Simulation summary

Compound	Case	Theory	Remark	Log10 of the backward rate constant in s⁻¹ (300 °C, per site at unit coverages)
SiH$_3$Cl* → SiH$_3$* + Cl* on F-precovered, Si-terminated tetragonal MoSi$_2$(112) (16.9 F/nm²)	1.24 nm² cell	harmonic transition-state theory on rev-vdW-DF2	this method missed its lab check on clean surfaces' barriers; the surface itself rearranges; the layer rearranges into a higher form than its reference, and a lower one may exist; the layer has a lower arrangement that the search missed; may include a further rebuilding of the surface	-0.4